Formula, Symmetry, Case, Functional, Result
HfPtSe₄, "C2/m, no. 12", +1% isotropic strain within the (100) plane, r²SCAN+rVV10, elastic strain energy 1.694 meV per atom; direction-averaged in-plane stress σip (positive for tension) 1.206 GPa
Cd₃Zn₅S₅Se₃, "Cm, no. 8", "ε_[010] = -0.8%, uniaxial", SevenNet-0 (machine-learned potential), elastic strain energy 0.267 meV per atom; uniaxial normal stress (compression negative) -0.453 GPa